Computed values

Q: What does r2SCAN give for the hexagonal As1 C2 Ge1 V4 (10-10) surface in P-6m2 (top layer As (out of V2As), then 2 V (out of V2Ge) and 2 C)?
A: The work function is 4.6 eV.

Task: estimate the r2SCAN result for the (100) surface of C15 GdFe2 in Fd-3m (ending in 2 Fe over Gd).
Answer: work function 3.5 eV

Q: What does r2SCAN give for the orthorhombic Mo2 W1 (111) surface in Fmmm (top layer Mo, then W)?
A: The work function is 4.3 eV.

Task: estimate the r2SCAN result for the rhombohedral Fe3 Ga2 (0001) surface in R-3m (top layer a half-occupied layer of Fe, then Ga).
Answer: work function 4.1 eV

Q: What does r2SCAN give for the trigonal Ba3 Mn2 O9 W1 (0001) surface in P-3m1 (top layer a half-occupied layer of Mn, then BaO3)?
A: The work function is 3.0 eV.

Task: estimate the r2SCAN result for the orthorhombic Ge6 Y5 (010) surface in Cmmm (top layer Y, then Ge).
Answer: work function 2.5 eV

Q: What does r2SCAN give for the (20-21) surface of ScRu6P4 in P-6m2 (ending in half a plane of P over Ru)?
A: The work function is 4.5 eV.

Q: What does r2SCAN give for the tetragonal Ge1 Ti1 Y1 (100) surface in P4/nmm (top layer Ge1 Ti1 Y1, then Ge1 Ti1 Y1)?
A: The work function is 3.5 eV.